DFT results

Ca3 O12 Sr1 V4 [#6] was studied in r2SCAN+U, where its stiffness matrix element C$_{46}$ equals -0.6 GPa. Within HSE06, Cl3 Cs2 Tl1 [#167] is found to have a calculated bandgap of 4.5 eV.